Simulation summary

According to rev-vdW-DF2, a single Os adatom on monolayer 1T-PtSe2 (remark: the same calculation in r2SCAN+rVV10 missed its lab check on barriers; the adatom is metastable, as it's lower once it enters or rearranges the surface; it may sink or react before it hops; assumes that the spin changes freely along the path; functionals disagree on its spin) has an E_a for hopping along the fast-diffusion direction of 1.254 eV.
At the rev-vdW-DF2 level, an adlayer of atomic Cu on Al/Cu-terminated η2-CuAl(001) (axes b < c < a) (1.23 nm² cell) (remark: lies above a mixture of thinner and denser layers in rev-vdW-DF2) shows a work function Φ at 2.4 nm⁻² of 4.50 eV, a mean Bader charge per adsorbate at 2.4 per nm² of -0.65 e, a work function Φ at 4.1 nm⁻² of 4.63 eV, a mean Bader charge per adsorbate at 4.1 per nm² of -0.60 e, a work function Φ at 10.6 nm⁻² of 4.83 eV and a mean Bader charge per adsorbate at 10.6 per nm² of -0.41 e.
At the r2SCAN+rVV10 on rev-vdW-DF2 geometries level, an ordered monolayer of the alkene C9H10 (Ge-H* + R-CH=CH2 → Ge-CH2CH2R*, R = benzyl) on Ge(100)-(2×1), with one H on each dimer atom (3.13 molecules per nm², 2 per cell) (remark: not checked against measurements) shows a SAM formation energy per molecule vs the unfunctionalized surface and gas-phase precursor (negative if exothermic) of -1.85 eV.
At the r2SCAN level, interstitial N next to interstitial N in wurtzite GaN in P63mc (charge 0, C1 symmetry, atom: one of the defect's two N, with 1 N and 2 Ga as neighbours) shows an ω_E (stiffest axis, all other atoms clamped) of 1165 1/cm, a single-atom vibrational frequency along the axis of intermediate stiffness with all other atoms frozen of 745 1/cm and an Einstein-oscillator wavenumber ν̃_E for one atom vibrating along its axis of smallest force constant in an otherwise rigid lattice of 428 1/cm.
At the HSE06 level, a silver interstitial defect (Agᵢ) in AlAs (in the lowest form on its migration path) (remark: a rival form or path lies close; not checked against measurements) shows a principal value of the isotropic elastic dipole tensor, P, for q = +1 and E_F = E_VBM (positive = expansive) of 6.4 eV.
At the HSE06 on r2SCAN geometries level, an O atom (bonded to 3 In; 2.89 Å from the defect) at an O vacancy holding two H (charge 0; as two H on metals; the missing O was bonded to 3 In; nearest metals In at 1.8 Å, In at 2.2 Å, In at 2.3 Å, In at 3.1 Å and In at 3.3 Å) in a-InZnO (In:Zn = 5:1) (remark: such values missed their lab check; a learned potential made the glass; includes a lasting rearrangement of the glass) shows a ¹⁷O C_Q of 5.99 MHz.
At the r2SCAN ΔSCF on r2SCAN+rVV10 geometries level, a Cl atom (bonded to Si) of intact adsorbed Si2Cl6 on bare cubic TaN(100), distorted (coverage 0.65 per nm²) (remark: not checked against measurements; the thin slab distorts; the surface is metastable, as it has a lower form; partly dissociated, with a bond stretched by over 18%; the slab is probably too thin, so it may be 0.4 eV off) shows a Cl 2p3/2 BE shift, initial-state part (adsorbate-free surface WF added, reference: Cl bonded to Si in gas-phase Si₂Cl₆) of -1.31 eV.
At the r2SCAN level, a Ga atom (bonded to 4 O at 1.84 to 1.89 Å) in a-InGaZnO (In:Ga:Zn = 1:4:1) (defect-free, quenched sample 5) (remark: such values missed their lab check; a learned potential made the glass) shows a C_Q (e²qQ/h) of ⁷¹Ga of -12.5 MHz and an asymmetry η_Q of the quadrupole coupling tensor of 0.47.
According to ωB97X-D3(BJ), the transition state of the gas-phase reaction HfCp2Cl2 + cyclo[OSiH2OSiH2] → Hf(OSiH2OSiH2(cyclo[CHCHCHCHCH]))CpCl2 (singlet path; second reactant: a molecular model of a siloxane ring of two Si; surface modeled: silica) has a length of the developing silicon–carbon bond of 2.14 angstrom and a Si–C Mayer bond order (forming bond) of 0.59.
At the r2SCAN on r2SCAN+rVV10 geometries level, the adsorbed product of the step Ta(NMe2)5 → Ta(NMe2)4* + NMe2* on pristine monoclinic HfO₂(-111) (coverage 0.76 per nm²) (remark: the product may have lower forms) shows a change in vacuum level on adsorption (after minus before) of -1.21 eV.
At the HSE06 level, Si on Hf's site next to W on Hf's site in HfZrO4 in Pc (polar orthorhombic phase, Hf and Zr in alternate (001) planes, charge -1, spin 3/2, about C1 symmetry, nucleus: Zr with 7 O at 2.06 to 2.30 Å, 3.34 Å from the atom with the most spin) (remark: hardly checked against measurements for such a metal; the isotropic part lacks core polarization) shows a Zr-91 spin-dipolar hyperfine constant A_dip (A∥ = A_iso + 2A_dip) of 0.27 MHz.
At the r2SCAN on HSE06 geometries level, a magnesium substitutional on silicon neighboring a titanium substitutional on silicon (Mg_Si–Ti_Si) in 4H-SiC (4H polytype, charge 0, spin 1, on the quasi-cubic site of Si and the quasi-cubic site of Si, about C1 symmetry, nucleus: C with 3 Si at 1.83 to 1.85 Å and 1 Mg at 2.12 Å, 3.43 Å from the atom with the most spin) (remark: the ground state is unsure) shows a site spin magnetisation (Voronoi-cell integration) of 0.236 electrons.